DFT results

Compound  System  Method  Remark  Result
Sb in place of Ge at the interface of GeO2 on Ge(001)  1.55×10¹⁴ per cm²  HSE06  energies inside the oxide are probably several eV too high; an idealized interface; this method failed its lab check  energy with respect to the main interfacial site when replacing Ge in the germanium interior -0.01 eV; substitutional impurity energy in the second atomic plane of germanium, referenced to the principal interface site 0.00 eV; ΔE (substituting for Ge in bulk GeO2, relative to the main interface site) 1.49 eV
B in place of Ge at the interface of Y3Ge5(0001) on Ge(111)  1.2×10¹⁴ per cm²  HSE06  an idealized interface; the same calculation in r2SCAN failed its lab check  energy with respect to the main interfacial site when replacing Ge in the germanium interior 0.46 eV; E_rel (substitutional, Ge atomic layer 3, main interface site = 0) 0.00 eV